Within rev-vdW-DF2, HCOO on the (110) surface of molybdenum precovered with 1.7 C6H6 species per nm² (slab area 1.75 × 10⁻¹⁴ cm² per cell) (remark: this method missed its lab check on clean surfaces) is found to have a reaction energy to form it from the gases H2O, CH4 and H2 of -0.20 eV.
interstitial H near the pseudomorphic Al0.5Ga0.5N/GaN(0001) interface (2.7 Å into the GaN from interface 1, the Ga face, (0001), of GaN against Al0.5Ga0.5N, bonded to 1 N at charge +1, bonded to 3 Ga at charge -1, Fermi level at the VBM of GaN, against H2 molecules) was studied in hybrid DFT (HSE06) (remark: one site in one model; its depth differs with its charge; not checked against measurements), where its ΔEf, charge state -1 equals 5.01 eV.
Within hybrid DFT (HSE06), H interstitial near the amorphous La2O3/amorphous SiO2 interface (2.8 Å into amorphous La2O3 from interface 1, bonded to 1 La + 1 O at charge +1 and to 4 La at charge -1, EF at the VBM of amorphous La2O3, vs H2 molecules) (remark: one site in one model; not converged with the cell's size; its depth differs with its charge; not checked against measurements) is found to have a ΔEf, charge state -1 of 3.31 eV.
an interstitially incorporated O2 molecule in amorphous indium-zinc oxide (In:Zn molar ratio of 1:5) (at a site beside a void where it rests at charge 0 as a triplet O2 molecule, with O bonded to Zn at 2.33 Å, Zn at 2.38 Å, Zn at 2.41 Å, and O bonded to Zn at 2.23 Å, Zn at 2.45 Å, Fermi level at the conduction band minimum, against O2 gas) was studied in DFT (r2SCAN) (remark: a learned potential made the glass; not checked against measurements, and a related check on crystals missed; without dispersion; one site in one model), where its ΔEf (charge -1) equals 0.93 eV.
atomic H adsorbed on Si-terminated NbSi2(10-12) precovered with 13.7 Si per nm² (1.53 nm² cell) was studied in RPBE//rev-vdW-DF2 (remark: the same calculation in rev-vdW-DF2 missed its lab check on clean surfaces; the layer has a lower arrangement that the search missed), where its reaction energy of formation from gaseous H2 equals -0.35 eV and its ΔE_ads relative to the clean surface (positive = weaker adsorption) equals -0.03 eV.
Within HISS, an interstitial O2 molecule in amorphous In-Ga-Zn oxide (In:Ga:Zn = 2:1:2) (EF at the conduction band minimum, O2 gas reservoir, average for sites adjoining voids) (remark: a learned potential made the glass; not checked against measurements, and a related check on crystals missed; without dispersion) is found to have a ΔEf (charge -2) of -0.71 eV.
Within DFT (r2SCAN), an O vacancy near the o-HfO2(100)/a-Al2O3 interface (4.2 Å into the amorphous Al2O3 from interface 1, at a site bonded to 3 Al, Fermi level at the VBM of orthorhombic HfO2, against O2 molecules) (remark: one site in one model; not converged with the cell's size; a lower structure may be missing; not checked against measurements) is found to have a ΔEf, charge state +2 of 0.78 eV.
CH2OH on Cp-precovered Ru(0001) (1.9 Cp/nm²) (slab area 1.59 × 10⁻¹⁴ cm² per cell) was studied in RPBE//rev-vdW-DF2 (remark: the same calculation in rev-vdW-DF2 missed its lab check on clean surfaces), where its reaction energy to form it from the gases CH4, H2O and H2 equals 2.00 eV.
Within rev-vdW-DF2, SiH3SiH2 adsorbed on the Co/Si-terminated (100) surface of CoSi at an acetylacetonate precoverage of 2.6 nm⁻² (1.56 nm² cell, acac: acetylacetonate) (remark: this method missed its lab check on clean surfaces) is found to have a reaction energy of formation from gaseous SiH4 and gaseous H2 of -0.74 eV.
adsorbed Ni(cyclo[CCHCHCHCH]) on an NiAl(100) surface with an Al top layer was studied in optB88-vdW//rev-vdW-DF2 (remark: the same calculation in rev-vdW-DF2 missed its lab check), where its formation energy (reference species: Ni(s), CH4(g), H2(g)) equals 4.10 eV.
Mo(PF3)3 adsorbed on Mo/Si-terminated tetragonal MoSi2(110) was studied in r2SCAN+rVV10//rev-vdW-DF2 (remark: the same calculation in rev-vdW-DF2 missed its lab check; a ligand is bound by another atom than usual), where its formation energy relative to Mo(s), HF(g), PH3(g) and H2(g) equals -8.23 eV.
interstitial O near the Si(111)/SiO2 interface (5.6 Å deep into amorphous SiO2 (interface 2), Q = 0 bonded to 2 Si, Q = -2 bonded to 2 Si, Fermi level at the Si valence band maximum, with respect to O2 molecules) was studied in HISS (remark: one site in one model; the defect moves or rebonds away from this site; not checked against measurements), where its ΔEf, charge state 0 equals 1.46 eV and its ΔEf, charge state -1 equals 1.87 eV.
Within HSE06 (relaxed in HSE06), interstitial fluorine in amorphous indium zinc oxide (In:Zn = 2:1) (site where it relaxes to a fluoride ion in the -1 charge state, F coordinated to two Zn (1.91, 2.22 Å) and one In (2.37 Å), Fermi level at the CBM, referenced to ½F2) (remark: a learned potential made the glass; not checked against measurements; one site in one model; includes a lasting rearrangement of the glass) is found to have a ΔEf (charge -1) of -3.00 eV.
interstitial O near the interface of Al2O3 on Al0.25Ga0.75N(0001) (0.9 Å into the amorphous Al2O3 from interface 1, the Ga face, (0001), of Al0.25Ga0.75N against Al2O3, bonded to 3 Al at charge +1, bonded to 3 Al at charge -2, Fermi level at the VBM of Al0.25Ga0.75N, against O2 molecules) was studied in DFT (r2SCAN) (remark: one site in one model; the defect moves or rebonds away from this site; not checked against measurements), where its ΔEf, charge state 0 equals 0.65 eV.
Within hybrid DFT (HSE06), W replacing Hf near the interface of an amorphous HfO2 layer on amorphous InGaZn4O7 (0.6 Å into the amorphous HfO2 from interface 1, at a site bonded to 5 O, Fermi level at the VBM of amorphous InGaZn4O7, against bcc W and hcp Hf) (remark: one site in one model; a hybrid's energy for a metal is a doubtful reference; not checked against measurements) is found to have a ΔEf, charge state +2 of -1.01 eV and a ΔEf, charge state +1 of 1.91 eV.
an O interstitial defect near the Al2O3–GaN(0001) interface (2.9 Å into the amorphous Al2O3 from interface 2, the N face, (000-1), of GaN against Al2O3, bonded to 2 Al + 1 O at charge 0, bonded to 4 Al at charge -2, Fermi level at the VBM of GaN, against O2 molecules) was studied in HISS (remark: one site in one model; its depth differs with its charge; not checked against measurements), where its ΔEf, charge state -1 equals 2.54 eV and its ΔEf, charge state -2 equals 3.64 eV.